1. 2H-WSe2 in P63/mmc, vacancy of Se next to a vacancy of W, 2H polytype, at the measured lattice, charge 0: r2SCAN meta-GGA (remark: such values missed their lab check, which had only other elements) initial-state ΔBE(Se 3d) vs. defect-free crystal (single atom at r = 0.2 Å from defect center) 0.27 eV, initial-state W 4f core-level binding-energy shift relative to the perfect crystal, averaged over 2 atoms 2.3 Å from the defect center 0.09 eV, initial-state Se 3d core-level binding-energy shift relative to the perfect crystal, averaged over 2 atoms 3.2 Å from the defect center -0.66 eV, initial-state Se 3d core-level binding-energy shift relative to the perfect crystal, averaged over 2 atoms 3.3 Å from the defect center -0.69 eV, initial-state ΔBE(W 4f) vs. defect-free crystal (single atom at r = 3.6 Å from defect center) 0.14 eV, initial-state Se 3d core-level binding-energy shift relative to the perfect crystal, averaged over 4 atoms 3.6 Å from the defect center 0.01 eV